OFR2 gives YNiMn (space group Pmma) (remark: doubtful: it includes the strain energy of another functional's geometry) a ΔH_f of -0.05 eV per atom.
r2SCAN meta-GGA predicts that monoclinic AgCdInSe₃ (space group Cc, monoclinic) has a ΔH_f of -0.59 eV per atom.
AM05 gives cubic TaNi₅ (space group F4̄3m, cubic) (remark: doubtful: it includes the strain energy of another functional's geometry) a ΔH_f of -0.25 eV per atom.
r2SCAN-L predicts that cubic RhNi₇ (space group Fm3̄m, cubic) (remark: doubtful: it includes the strain energy of another functional's geometry) has a ΔH_f of 0.02 eV per atom.
r2SCAN meta-GGA gives tetragonal PrRhSi (space group P4/nmm, tetragonal) (remark: doubtful: the cell isn't fully relaxed) a ΔH_f of -1.10 eV per atom.
GGA-PBEsol gives monoclinic Cs₂CaPb₂Te₄ (space group C2/m, monoclinic) a ΔH_f of -0.86 eV per atom.
HSE06 hybrid DFT predicts that orthorhombic Ti₄ReCo (space group Cmmm, orthorhombic) has a ΔH_f of -0.21 eV per atom.
optB86b-vdW predicts that monoclinic Cd₂Ge₃ (space group C2/m, monoclinic) has a ΔH_f of 0.19 eV per atom.
optPBE-vdW predicts that cubic BaNdPt₄ (space group F4̄3m, cubic) has a ΔH_f of -0.92 eV per atom.
GGA-PBEsol gives tetragonal MgZn₂HgSe₄ (space group I4̄, tetragonal) a ΔH_f of -0.69 eV per atom.
GGA-PBEsol gives monoclinic Cu₂B₂SSe₃ (space group C2, monoclinic) (C2 site ordering, fraction of unlike pairs = 42%) (remark: doubtful: it relaxed to a cell whose proportions differ from the given one's by over 8%) a ΔH_f of -0.19 eV per atom.
PBEsol+D3(BJ) predicts that C12H18Cd2Cl4N6S2 (space group P-1) (remark: doubtful: it includes the strain energy of another functional's geometry) has a ΔH_f of -0.27 eV per atom.
r2SCAN+SOC predicts that tetragonal ZrPt₂In (space group P4₂/mmc, tetragonal) has a ΔH_f of -0.77 eV per atom.
TM gives TaPt2Se3Te3 (space group Cm) (remark: doubtful: it includes the strain energy of another functional's geometry) a ΔH_f of -0.36 eV per atom.
r2SCAN meta-GGA gives monoclinic SrCF (space group C2/m, monoclinic) a ΔH_f of -2.23 eV per atom.
DFT-LDA predicts that inverse Heusler Fe₂CoSi (space group F4̄3m, cubic) (remark: doubtful: it includes the strain energy of another functional's geometry) has a ΔH_f of -0.40 eV per atom.
GGA-PBEsol predicts that hexagonal VMoP₂ (space group P6̄m2, hexagonal) has a ΔH_f of -0.83 eV per atom.
GGA-PBEsol gives tetragonal Al₄C₂SSe (space group I4̄, tetragonal) a ΔH_f of -0.48 eV per atom.
r2SCAN meta-GGA predicts that triclinic LiBaSbICl₅ (space group P1, triclinic) has a ΔH_f of -1.76 eV per atom.
MACE-MPA-0 (machine-learned potential) predicts that tetragonal MnPt₅Zn₄ (space group P4/mmm, tetragonal) has a ΔH_f of -0.54 eV per atom.
GGA-PBEsol predicts that hexagonal BaMgNH (space group P6₃mc, hexagonal) has a ΔH_f of -0.48 eV per atom.
GGA-PBEsol predicts that orthorhombic ZnNi₅ (space group Cmmm, orthorhombic) has a ΔH_f of -0.08 eV per atom.
OFR2 predicts that tetragonal LaPt₃Ge (space group P4mm, tetragonal) has a ΔH_f of -0.97 eV per atom.
r2SCAN meta-GGA predicts that tetragonal BaAuPdGe₂ (space group I4̄m2, tetragonal) has a ΔH_f of -0.59 eV per atom.